Computed values

With the study of a defect (r²SCAN, against HSE06's band edges), we obtain for Cr on Si's site in Zn2SiO4 (Pbca) a mid-gap defect formation energy in the most favourable chemical-potential limit of 1.07 eV.
Calculations on a Mn interstitial in dimagnesium carbide (Mg₂C) (Fm3̄m) with the study of a defect (r²SCAN, against HSE06's band edges) yield a mid-gap defect formation energy in the most favourable chemical-potential limit of 3.21 eV and a ΔE_f of the interstitial (E_F at mid-gap, μ of the pure element) of 3.09 eV.
With the study of a defect (r²SCAN+rVV10, against HSE06's band edges, with one trapped carrier's self-interaction removed), we obtain for a H interstitial in Sr₂(O₂)F₂ (C2/m) a mid-gap defect formation energy in the most favourable chemical-potential limit of 0.78 eV.
With the study of a defect (r²SCAN+rVV10, against HSE06's band edges), we obtain for a Cd substitutional on Al in CuAu-I In₀.₅Al₀.₅As a mid-gap defect formation energy in the most favourable chemical-potential limit of 0.14 eV.